When the promethium protactinium selenide PmPaSe$_{4}$ (C2/m) is calculated with r2SCAN+rVV10, the formation energy is -1.75 eV/atom.
When Hf2Ni4ZnIn (P-3m1) is calculated with r²SCAN, the formation energy is -0.40 eV/atom.
When La4B2CI5 (C2/m) is calculated with r2SCAN+rVV10, the formation energy is -1.34 eV/atom.
When the barium manganese hafnium oxide Ba$_{3}$MnHf$_{2}$O$_{9}$ (P-3m1) is calculated with r2SCAN+U, the formation energy is -3.32 eV/atom.
When (C$_{12}$H$_{14}$N$_{2}$)Cl$_{2}$ (P-1) is calculated with r2SCAN+rVV10, the formation energy is -0.17 eV/atom.
We ran r²SCAN on MgAg2Sb (I4/mmm) and found that its formation energy is -0.08 eV/atom.
When Ba2Ag5Ga3 (P-4m2) is calculated with r²SCAN, the formation energy is -0.29 eV/atom.
We ran r2SCAN+rVV10 on the potassium lead antimonide KPbSb (P6$_{3}$mc) and found that its formation energy is -0.41 eV/atom.
When the cobalt manganese platinum oxide CoMnPtO$_{6}$ (P-31c) is calculated with r2SCAN+U, the formation energy is -1.06 eV/atom.
When the lanthanum ruthenium boride La$_{2}$RuB$_{10}$ (Pbam) is calculated with r²SCAN, the formation energy is -0.62 eV/atom.
We ran r²SCAN on intermetallic SrSc$_{2}$Pd$_{3}$ (P4/mmm) and found that its formation energy is -0.79 eV/atom.
When intermetallic NiRu$_{2}$Al$_{3}$ (P4/mmm) is calculated with r²SCAN, the formation energy is -0.73 eV/atom.
We ran r²SCAN on intermetallic WFePt$_{6}$ (C2/m) and found that its formation energy is -0.28 eV/atom.
We ran r²SCAN on monoclinic PuCe₃Ca₂N₆ (C2/m) and found that its formation energy is -1.55 eV/atom.
We ran r²SCAN on Cs2Mg3NpF12 (R-3m) and found that its formation energy is -3.70 eV/atom.
We ran r²SCAN on D019 MoRh$_{3}$ and found that its formation energy is -0.26 eV/atom.